{"formula": "amorphous Ta2O5", "case": "reaction Ta-O + CH3OH → Ta-OCH3 + H-O of one molecule with one Ta-O bond, at one 2.03 Å bond picked as typical, with the attacked Ta bonded to 6 O, and the leaving O to 3 Ta at angles of 130° and 135° to the bond", "xc": "transition-state theory on r2SCAN+rVV10", "remark": "not checked against measurements; a learned potential made the glass; other bonds change too; includes the molecule's move from another atom, where it may react more easily; the attacked bond doesn't fully break; no tunnelling or back reaction", "base-10 logarithm of the ZPE-inclusive rate prefactor in s⁻¹ at 25 °C": 14.6, "base-10 logarithm of the ZPE-inclusive rate prefactor in s⁻¹ at 400 °C": 13.7, "base-10 logarithm of the ZPE-inclusive rate prefactor in s⁻¹ at 900 °C": 13.5}
{"formula": "GeSe₂ (amorphous)", "case": "reaction Ge-Se + H2O → Ge-OH + H-Se of one molecule with one Ge-Se bond, representative scissile bond of 2.36 Å, attacked Ge center 4-fold coordinated by Se, departing Se 2-fold by Ge with a bond angle of 95°", "xc": "transition-state theory on r2SCAN+rVV10", "remark": "not checked against measurements; a learned potential made the glass; a higher saddle may lie on the way; no tunnelling or back reaction", "base-10 logarithm of the ZPE-inclusive rate prefactor in s⁻¹ at 25 °C": 12.8, "log10 of the reaction rate constant k in s⁻¹ at 400 °C, starting from the molecular precursor state beside the bond": 2.3, "base-10 logarithm of the per-bond reaction rate in s⁻¹ under equilibrium with the gas phase (p = 1 bar, T = 400 °C)": -0.3, "base-10 logarithm of the ZPE-inclusive rate prefactor in s⁻¹ at 400 °C": 11.4, "log10 of the reaction rate constant k in s⁻¹ at 900 °C, starting from the molecular precursor state beside the bond": 5.7, "base-10 logarithm of the per-bond reaction rate in s⁻¹ under equilibrium with the gas phase (p = 1 bar, T = 900 °C)": 2.1}
{"formula": "silicon-rich hydrogenated amorphous silicon nitride (SiN:H) with 13% H (modelled as Si52N56H16)", "case": "reaction Si-Si + HCl → Si-Cl + H-Si of one molecule with one Si-Si bond, at one 2.43 Å bond picked for a low transition state, with the attacked Si bonded to 1 H, 2 N and 1 Si, and the leaving Si to 3 N and 1 Si at angles of 91°, 98° and 145° to the bond", "xc": "transition-state theory on r2SCAN+rVV10", "remark": "not checked against measurements; the glass is a bond-switching model; no tunnelling or back reaction", "base-10 logarithm of the ZPE-inclusive rate prefactor in s⁻¹ at 25 °C": 13.7, "log10 of the reaction rate constant k in s⁻¹ at 400 °C, starting from the molecular precursor state beside the bond": 3.8, "base-10 logarithm of the per-bond reaction rate in s⁻¹ under equilibrium with the gas phase (p = 1 bar, T = 400 °C)": -0.3, "base-10 logarithm of the ZPE-inclusive rate prefactor in s⁻¹ at 400 °C": 13.1, "log10 of the reaction rate constant k in s⁻¹ at 900 °C, starting from the molecular precursor state beside the bond": 7.6, "base-10 logarithm of the per-bond reaction rate in s⁻¹ under equilibrium with the gas phase (p = 1 bar, T = 900 °C)": 2.3}
{"formula": "Hf₂Si₂O₅N₂ (amorphous)", "case": "reaction Hf-N + H2 → Hf-H + H-N of one molecule with one Hf-N bond, single site chosen for low TS energy, bond length: 2.01 Å, attacked Hf coordination: 3 O + 2 N, leaving N coordination: 4 Hf, angles to the bond at that N: 96°, 103°, 151°", "xc": "transition-state theory on r2SCAN+rVV10", "remark": "not checked against measurements; a learned potential made the glass; the attacked bond doesn't fully break; no tunnelling or back reaction", "base-10 logarithm of the ZPE-inclusive rate prefactor in s⁻¹ at 25 °C": 13.3, "base-10 logarithm of the ZPE-inclusive rate prefactor in s⁻¹ at 400 °C": 12.8, "base-10 logarithm of the ZPE-inclusive rate prefactor in s⁻¹ at 900 °C": 12.5}